Calculated properties

r2SCAN+D4 run on ordered InTe0.5Se0.5 (Cm) finished: electron effective mass = 0.19 m_e
r2SCAN run on Ag3AuHg4S4 (P-1) finished: electron effective mass = 0.26 m_e
PBEsol run on Be2Ge2PAs3 (C2) finished: electron effective mass = 0.31 m_e
r2SCAN+D3(BJ) run on WSTe (Pm), nanosheet, N = 2 layers finished: electron effective mass = 0.44 m_e
HSE06 run on Sr2Pb4I5Br7 (Pm) finished: electron effective mass = 0.49 m_e
HSE06 run on Cs2SnCl2At2 (I4/mmm) finished: electron effective mass = 0.30 m_e
LDA run on Mg3S2Te (Cm) finished: electron effective mass = 0.22 m_e
TASK run on Sr3As2 (P-3m1) finished: electron effective mass = 0.43 m_e
LDA run on Zr2Sn3Se10 (C2/m) finished: electron effective mass = 0.72 m_e
HSE06+D3 run on Mg2SeI2 (R-3m), nanosheet, N = 2 layers finished: electron effective mass = 0.30 m_e
r2SCAN run on Zn2InPN4 (Pmn21) finished: electron effective mass = 0.26 m_e
PBEsol run on SrInClBr2 (P21/m) finished: electron effective mass = 0.96 m_e
r2SCAN run on LiLaO2 (P4/nmm) finished: electron effective mass = 0.63 m_e
r2SCAN run on Ca2Sn2TeSeO12 (C2) finished: electron effective mass = 0.48 m_e
HSE06+D3(BJ) run on WMo2S6 (Cm), nanosheet, N = 2 layers finished: electron effective mass = 0.35 m_e
BLYP+D3(BJ) run on Ca4SbTe2Br (Cccm) finished: electron effective mass = 0.37 m_e
mBEEF run on PbAt2 (P63mc) finished: electron effective mass = 0.24 m_e
PBEsol run on delta-phase Y4Zr3O12 finished: electron effective mass = 0.93 m_e
WC run on Cd3Zn2TeSe4 (Cm) finished: electron effective mass = 0.06 m_e
PBEsol run on GaSc2Al2N5 (C2/m) finished: electron effective mass = 0.41 m_e
r2SCAN+D3(BJ) run on ZnS2C2O6F6 (R-3) finished: electron effective mass = 1.46 m_e
r2SCAN run on NaTePO5 (P-1) finished: electron effective mass = 1.27 m_e
TASK run on Ta4Pt4AlIn3 (P-43m) finished: electron effective mass = 0.26 m_e
rVV10 run on BaSbSe2F (P21/c), nanosheet, N = 2 layers finished: electron effective mass = 0.32 m_e
GAM run on Zr4Rh4Sb3As (P-43m) finished: electron effective mass = 0.37 m_e
GLLB-SC run on ordered ZnTe0.25Se0.75 (R-3m) finished: electron effective mass = 0.21 m_e
WC run on GaB3N3P (P3m1) finished: electron effective mass = 0.48 m_e
rSCAN run on ordered Al0.75In0.25O (Amm2) finished: electron effective mass = 0.94 m_e
TASK run on ZrSnSiGeO8 (I-4m2) finished: electron effective mass = 0.51 m_e
optB88-vdW run on RhTeCl (C2/m), nanosheet, 1L finished: electron effective mass = 0.43 m_e
LDA run on Rb2HgGeSe4 (I-42m) finished: electron effective mass = 0.46 m_e
PBEsol run on Mg4CdHgSe6 (P1) finished: electron effective mass = 0.15 m_e